First-principles data

| formula | space group | method | result | experiment |
|---|---|---|---|---|
| orthorhombic strontium zirconium oxide | Pnma | r2SCAN+D3 | calculated bandgap energy 4.31 eV | - |
| zincblende magnesium sulphide | - | revTPSS | cell length a 5.681 angstrom | a = 5.62 Å (zincblende) |